Relaxed structures from a DFT study of amorphous Ni54Al36C10; melt-quenched

They can include metastable forms, forms that only their symmetry keeps from distorting, and reference structures, such as a clean host or a free molecule. Many lattices were held, and may come from another functional. Learned potentials proposed many of the starting structures, and made any amorphous part.

A cell of the glass (50 Al, 14 C and 76 Ni atoms), relaxed in PBEsol with its volume free:
140
Lattice="11.6852 0 0 0 11.6852 0 0 0 11.6852" pbc="T T T"
Ni 10.658 4.08 0.189
Al 9.556 1.928 0.355
Ni 5.238 6.508 0.431
Ni 9.927 11.306 0.376
Al 0.997 11.499 0.385
Ni 3.63 0 0.506
Al 5.476 4.057 0.512
Al 7.427 11.39 0.5
Al 7.809 7.193 0.617
C 2.976 1.766 0.659
Ni 8.258 3.855 0.717
Al 2.847 6.058 0.691
Ni 10.24 7.856 1.289
C 3.709 10.01 1.306
Al 1.085 8.208 1.408
Al 5.381 1.424 1.545
Ni 3.73 8.18 1.565
Ni 6.68 9.178 1.559
Ni 3.29 3.381 1.697
Al 9.642 5.532 1.702
Ni 11.486 1.15 1.786
Al 0.623 3.439 1.89
Ni 6.908 5.358 1.954
Ni 11.31 10.113 1.957
Ni 0.524 5.955 2.062
Al 8.851 9.671 2.246
Ni 2.287 10.194 2.447
Al 2.289 1.139 2.522
Ni 9.924 3.012 2.497
Al 7.616 2.422 2.635
Ni 4.213 5.477 2.595
Al 5.598 7.333 2.659
Al 9.606 0.483 2.917
Ni 7.093 11.526 2.896
Ni 5.532 3.502 2.954
Ni 7.944 7.395 3.001
C 10.713 8.624 3
Al 4.694 10.953 2.961
Al 2.517 7.062 3.404
C 3.768 3.808 3.47
Ni 2.051 4.56 3.565
Ni 8.67 4.761 3.744
Ni 10.211 6.921 3.658
Al 0.477 11.466 3.71
Ni 0.726 8.759 3.817
Ni 5.533 1.38 4.025
Ni 0.108 2.256 4.023
Al 11.041 4.649 4.004
Al 6.657 9.257 4.026
Ni 4.083 8.958 4.15
Ni 10.325 10.044 4.237
Ni 2.999 2.37 4.388
Al 6.513 5.41 4.352
C 8.51 6.52 4.585
Ni 2.825 11.435 4.606
Al 9.303 2.442 4.843
Ni 0.821 6.278 4.828
Ni 4.595 6.684 4.795
Ni 7.049 3.14 5.022
Ni 8.705 8.512 5.043
Al 8.284 11.242 5.05
Ni 4.59 4.103 5.199
Ni 5.695 10.955 5.259
Ni 10.545 0.496 5.574
Al 1.069 3.759 5.667
Al 11.057 7.906 5.695
Ni 2.194 8.178 5.698
Al 1.257 1.216 5.867
C 4.008 8.048 5.874
Al 2.873 5.506 5.983
Al 0.848 10.183 6.001
Al 4.332 1.116 6.107
Al 8.741 4.823 6.181
Ni 7.663 6.859 6.224
Ni 5.704 8.522 6.331
Ni 6.861 1.06 6.4
Al 3.754 10.063 6.37
Ni 11.137 5.348 6.59
Ni 9.902 9.85 6.736
Ni 2.93 2.856 6.919
Al 5.641 5.997 6.903
C 8.479 8.538 6.924
Ni 7.432 10.087 6.974
Al 10.705 2.589 7.124
Al 5.77 3.242 7.161
Al 1.222 6.961 7.407
Ni 2.471 0.081 7.462
Ni 8.283 2.831 7.451
Ni 3.668 7.217 7.605
Ni 9.694 7.246 7.605
Al 8.996 0.319 7.66
Ni 5.365 11.137 7.849
Ni 11.559 11.52 7.763
Ni 1.436 4.558 7.928
Ni 3.996 4.729 8.007
Ni 2.189 9.213 8.013
C 10.065 5.295 8.121
Ni 0.96 2.144 8.339
Ni 7.318 7.962 8.327
C 9.2 4.217 8.4
Ni 7.419 5.269 8.418
Al 11.376 8.969 8.394
Ni 4.317 1.62 8.595
Al 5.048 8.855 8.684
Al 6.683 1.384 8.82
C 1.259 0.416 8.865
Ni 11.474 6.204 8.998
Al 7.304 10.284 9.435
Ni 9.797 10.418 9.412
Al 2.898 3.339 9.544
Al 3.6 11.032 9.52
Ni 5.673 3.555 9.61
Al 11.506 3.893 9.642
Al 2.278 5.932 9.683
Al 5.132 5.993 9.662
C 7.821 6.635 9.787
C 2.649 9.15 9.825
Ni 1.084 10.517 9.785
Al 10.925 0.773 9.905
Al 8.246 3.283 9.994
Ni 9.387 5.397 10.129
Ni 10.078 7.801 10.109
Ni 1.159 8.039 10.067
C 8.218 7.969 10.088
Ni 8.501 0.678 10.194
Ni 2.222 1.076 10.28
Ni 5.639 0.09 10.468
Ni 3.735 7.758 10.513
Ni 6.334 8.045 10.57
Ni 7.062 5.32 10.927
Ni 4.413 2.14 11.112
Ni 0.389 2.228 11.318
Al 11.152 9.438 11.268
Ni 6.843 2.037 11.403
Al 11.548 6.304 11.414
Ni 8.59 9.318 11.382
C 2.335 2.679 11.482
Ni 1.5 4.387 11.522
Ni 2.39 9.585 11.646
Al 5.105 9.721 11.552

A cell of the glass (50 Al, 14 C and 76 Ni atoms), relaxed in PBEsol with its volume free:
140
Lattice="11.6925 0 0 0 11.6925 0 0 0 11.6925" pbc="T T T"
Ni 9.459 10.416 0.012
Ni 9.463 4.799 0.079
Ni 11.36 6.519 0.147
C 5.859 0.089 0.161
Ni 11.244 3.167 0.211
Al 3.108 11.454 0.25
Al 1.886 3.851 0.43
Al 2.069 6.597 0.5
Ni 5.028 10.091 0.642
Al 7.769 6.466 0.702
C 11.2 10.862 0.677
Al 4.721 7.546 0.835
Al 0.122 8.82 0.837
Ni 2.556 8.96 0.765
Al 7.197 9.066 1.012
Ni 7.592 0.421 1.101
Ni 10.269 0.802 1.148
Al 5.545 4.88 1.069
Ni 9.476 8.165 1.163
Ni 4.081 3.01 1.277
Ni 4.977 0.803 1.634
Ni 1.115 11.245 1.595
Al 6.949 2.665 1.726
Ni 0.571 4.883 2.025
Ni 3.381 5.356 2.022
Al 9.823 3.229 2.103
Al 10.06 5.999 2.098
Ni 0.734 2.255 2.175
Ni 10.658 10.319 2.404
Ni 7.86 4.773 2.515
Ni 0.923 7.231 2.469
Ni 3.539 10.393 2.503
Al 2.727 0.907 2.716
Ni 5.523 6.345 2.846
Ni 5.479 8.731 2.824
Ni 8.282 9.948 2.792
C 4.44 2.139 3.013
Ni 7.949 7.33 3.019
Al 3.307 7.536 3.071
Al 6.064 10.966 3.113
Al 8.676 0.734 3.193
Al 2.689 3.491 3.204
Al 1.465 9.424 3.175
Ni 5.442 3.812 3.303
Al 11.549 0.585 3.655
Al 10.229 8.166 3.68
Ni 6.155 1.493 3.797
Al 0.126 3.743 3.968
C 6.426 7.496 4.025
Ni 11.323 6.104 4.137
C 9.74 10.285 4.121
Ni 1.969 5.59 4.174
Ni 9.878 2.45 4.412
Al 7.563 3.331 4.507
Ni 1.609 1.92 4.644
Al 4.245 5.34 4.667
Ni 6.952 9.158 4.719
Ni 11.481 10.044 4.719
Al 9.228 5.289 4.787
Ni 6.769 5.711 4.813
Al 4.096 9.768 4.752
C 8.539 10.208 4.79
Ni 2.096 11.201 4.818
Al 3.957 1.589 5.075
Ni 4.993 7.615 5.208
Ni 2.448 7.874 5.268
C 1.445 9.452 5.35
Ni 9.854 0.149 5.444
Al 7.674 0.953 5.707
C 5.796 4.249 5.684
Ni 5.479 11.52 5.809
Al 2.04 3.722 6.035
Ni 5.943 2.415 6.106
Ni 11.097 4.19 6.1
Ni 10.213 7.144 6.115
C 3.566 11.35 6.053
Al 0.714 6.217 6.209
Al 11.499 1.833 6.302
Al 7.861 7.352 6.274
Ni 7.959 10.492 6.506
Ni 3.097 5.947 6.611
Ni 0.454 8.524 6.594
Ni 9.094 2.846 6.654
Ni 0.222 11.163 6.837
Ni 2.353 0.846 6.92
Al 6.01 9.304 6.895
Al 10.073 9.579 6.905
Ni 2.471 9.848 6.901
Ni 7.238 4.517 6.992
Al 5.489 6.215 7.116
Ni 4.566 3.979 7.201
Al 9.679 5.307 7.614
Al 9.468 0.656 7.836
C 2.815 4.518 7.824
Ni 6.508 0.052 8.02
Ni 0.952 4.699 8.018
Al 4.245 10.829 8.036
Al 7.267 2.325 8.08
Ni 4.219 8.332 8.061
Al 4.64 1.643 8.165
Al 2.028 7.416 8.274
Ni 9.129 7.838 8.281
Ni 2.637 2.801 8.382
Ni 10.808 3.002 8.475
Ni 11.406 6.944 8.526
Ni 6.707 7.648 8.554
Al 0.499 9.6 8.676
Al 0.505 0.835 8.762
Ni 3.832 5.628 8.912
Al 7.972 9.952 8.871
C 5.041 7.089 9.226
Ni 8.677 3.841 9.32
Ni 10.246 10.692 9.35
Al 5.709 4.159 9.48
Ni 2.646 0.485 9.584
Ni 7.978 0.826 9.845
Al 8.236 6.095 9.78
Ni 1.078 2.979 10.01
Al 11.121 4.997 10.01
Al 2.856 9.69 9.992
C 7.277 2.726 10.129
Ni 1.674 5.636 10.105
Al 5.552 9.033 10.164
Ni 4.938 11.648 10.197
Ni 10.436 1.274 10.319
C 10.188 3.157 10.358
Ni 3.6 7.47 10.428
Ni 1.1 8.053 10.438
Al 10.309 8.241 10.374
Ni 7.951 8.292 10.623
Al 3.598 2.387 10.68
Ni 5.915 6.354 10.694
Ni 0.664 10.636 10.853
Ni 7.036 10.644 10.964
Ni 3.813 4.882 11.195
Ni 6.002 1.953 11.264
Ni 7.202 4.257 11.329
C 8.961 0.521 11.446
Ni 8.709 2.419 11.541
Al 0.912 1.24 11.582

A cell of the glass (50 Al, 14 C and 76 Ni atoms), relaxed in PBEsol with its volume free:
140
Lattice="11.6681 0 0 0 11.6681 0 0 0 11.6681" pbc="T T T"
Ni 9.242 5.209 0.233
Ni 6.193 2.692 0.307
Al 11.458 5.885 0.372
Al 2.559 9.282 0.436
Ni 11.664 3.203 0.519
C 4.924 4.084 0.469
Ni 11.032 0.627 0.581
Al 4.549 6.494 0.671
Al 8.269 0.889 0.837
Ni 0.128 8.482 0.932
Ni 2.022 0.17 1.145
Ni 6.659 7.196 1.085
C 0.834 1.621 1.168
Al 2.12 6.816 1.237
Al 9.315 7.513 1.201
Ni 8.707 10.249 1.283
Ni 8.181 3.34 1.403
Al 4.379 1.164 1.468
Al 6.293 10.716 1.543
Ni 3.47 4.682 1.648
Ni 3.989 10.53 1.869
Ni 2.186 2.591 2.013
Ni 5.848 4.548 2.04
Ni 1.007 4.869 2.193
Al 10.313 4.038 2.265
Al 0.485 10.423 2.288
Al 7.876 5.652 2.406
Al 4.896 8.413 2.467
Al 6.619 2.246 2.765
Ni 2.299 8.778 2.778
Ni 0.057 2.097 2.89
Ni 7.528 8.61 2.877
Al 0.355 7.298 2.973
Ni 10.079 8.792 2.959
C 8.746 10.098 3.111
Ni 4.313 2.952 3.151
Ni 10.064 6.135 3.151
Ni 10.156 11.366 3.196
Ni 7.724 11.665 3.328
Al 2.792 0.325 3.387
C 4.634 5.054 3.392
Ni 3.32 6.489 3.425
Al 9.345 1.884 3.466
C 1.192 3.587 3.62
Ni 5.275 0.462 3.688
Ni 5.938 6.541 3.692
Ni 8.515 4.033 3.962
Ni 3.883 9.946 4.246
Al 6.236 9.992 4.358
Ni 6.018 4.154 4.472
Ni 2.16 2.241 4.584
Ni 0.803 5.409 4.553
Al 8.579 7.281 4.604
Al 3.042 4.45 4.664
Ni 1.626 10.399 4.735
Al 0.102 0.685 4.807
Al 11.087 9.813 4.833
Ni 8.655 9.748 4.93
Ni 7.345 1.971 4.977
Al 1.693 7.895 5.05
Ni 10.854 7.506 5.13
Al 4.388 7.897 5.154
Al 4.607 2.259 5.317
Al 10.132 5.146 5.37
Al 0.154 3.194 5.524
C 7.723 3.676 5.644
Ni 3.5 0.164 5.738
Ni 6.699 8.026 5.747
Al 9.054 0.302 5.911
Ni 7.563 5.571 5.882
Ni 9.455 2.736 6.017
Al 6.126 0.351 6.104
Ni 2.948 6.273 6.178
Al 5.279 5.66 6.357
Ni 2.926 9.27 6.647
Ni 5.194 9.957 6.56
Ni 6.266 3.392 6.832
Ni 0.34 6.357 6.81
Ni 0.45 8.908 6.774
Ni 3.827 3.84 6.927
Al 1.072 11.104 6.909
Al 9.721 9.085 7.009
Al 2.23 1.919 7.053
Ni 11.28 1.394 7.207
Ni 9.592 6.511 7.201
Ni 7.614 10.328 7.234
C 6.446 8.878 7.398
Al 1.706 4.65 7.53
Ni 7.661 1.522 7.565
Ni 10.951 4.201 7.567
Ni 4.921 7.746 7.62
Ni 4.664 1.614 7.713
Al 8.423 4.211 7.672
Al 7.428 7.114 7.897
Al 3.529 11.172 8.036
Al 2.031 7.474 8.061
Ni 3.806 5.791 8.422
Ni 6.264 5.187 8.649
Ni 11.104 7.847 8.557
Al 6.237 0.079 8.78
Ni 9.683 2.36 8.807
Ni 1.743 9.757 8.843
Ni 11.054 10.485 8.808
Al 8.916 11.616 8.95
Ni 1.341 0.612 8.955
C 3.214 1.32 8.99
C 9.341 7.286 8.962
C 10.894 0.839 9.131
Ni 2.86 3.238 9.185
Ni 6.224 9.312 9.211
Ni 8.841 9.097 9.304
Al 5.786 2.952 9.366
Al 0.261 3.038 9.456
Al 10.053 5.272 9.538
Al 3.802 8.932 9.506
C 2.584 5.117 9.642
Ni 0.777 5.79 9.567
Ni 8.042 3.964 9.956
Al 5.535 7.012 9.981
Ni 7.633 1.598 10.203
Ni 7.972 6.656 10.199
C 11.497 0.397 10.324
C 3.384 1.274 10.392
Al 0.822 8.186 10.414
C 5.309 10.616 10.395
Ni 4.364 4.849 10.514
Ni 2.903 6.867 10.527
Ni 10.224 7.417 10.727
Ni 3.449 11.004 10.783
Ni 5.274 0.812 10.87
Ni 7.222 10.941 10.922
Ni 0.839 10.635 11.004
Ni 1.577 1.739 11.057
Al 9.627 2.717 11.185
Al 10.244 9.927 11.156
Al 7.582 8.738 11.327
Al 1.936 4.308 11.455
Al 6.759 5.052 11.504
Ni 3.751 2.743 11.568
Ni 5.15 9.107 11.579
